DFT results

- Ge(001)-(2×1) with all other surface sites capped by H, reaction C2H2(g) → C2H2* (addition to dangling bonds; one C atom bonds to each site) at the two atoms of one dimer (bare Ge and bare Ge), 2.56 nm² surface cell: HSE06-D3(BJ)//r2SCAN+rVV10 with a ωB97M-V cluster correction (remark: r2SCAN+rVV10 missed its lab check on barriers) barrier height referenced to the adsorbed state 0.48 eV, apparent activation energy (TS relative to the separated reactants) -0.06 eV, reverse barrier 2.00 eV
- amorphous In-Ga-Zn oxide (In:Ga:Zn = 1:1:2), O atom (bonded to 1 In and 2 Zn; 3.11 Å from the defect) at an O vacancy holding one H (charge +1; as H on metal; the missing O was bonded to 1 In and 3 Zn; nearest metals Zn at 1.8 Å, In at 2.1 Å, Zn at 2.3 Å, Zn at 2.5 Å and Zn at 3.6 Å): r²SCAN (remark: not checked against measurements; a learned potential made the glass; without the cell's charged background, about 0.2 eV higher per unit of positive charge; with the core hole its sign may differ) initial-state contribution to the O 1s binding energy shift from the average over O atoms in the defect-free film -0.55 eV, initial-state O 1s core-level binding energy shift relative to the same atom in the defect-free structure 0.10 eV